First-principles data

| formula | method | B0 [GPa] |
|---|---|---|
| huntite-type YAl₃(BO₃)₄ | PBEsol, Reuss's bound, as under hydrostatic pressure | 187 |